First-principles data

Compound	Space group	Theory	Spin-wave stiffness coefficient [meV Å²]	Exchange stiffness constant Aex [pJ/m]
monoclinic Ag₃RhCl₂F₆	C2/m	DFT-r2SCAN	163	0.53